{"formula": "CsNaSeF₆", "sg": "P312", "xc": "r²SCAN0", "calculated smallest direct gap [eV]": 6.852}
{"formula": "Sr2SCl2", "sg": "R-3m", "case": "on the lattice of Sr2SBr2", "xc": "r²SCAN+D3(BJ)", "calculated smallest direct gap [eV]": 4.661}
{"formula": "TiSn₃S₅Se₃", "sg": "P3m1", "xc": "HSE", "calculated smallest direct gap [eV]": 1.052, "hole mass (harmonic mean over directions) [m_e]": 0.624}
{"formula": "ScAsS₂", "sg": "P1", "xc": "HSE", "calculated smallest direct gap [eV]": 2.049, "hole mass (harmonic mean over directions) [m_e]": 0.800}